Calculated properties

Within r²SCAN+rVV10, a surface S atom (bonded to Zn, and to Ti of the adsorbate; accepting 2 H bonds from S; 0.1 Å below the adsorbate-free surface's top heavy atom) beside the adsorbed product of the step S-H* + TiCl4 → S-TiCl3* + HCl on sphalerite-type ZnS(110) with one H2S for each top-layer Zn, one third of them dissociated into SH and H (coverage = 0.82/nm2) (remark: the surface is metastable, as it has a lower form; the product may have lower forms) is found to have a r(S-Zn) of 2.33 Å, a bond length between surface S and adsorbate Ti of 2.20 Å and a shortest H-bond length H···A (accepted from S) of 2.50 Å.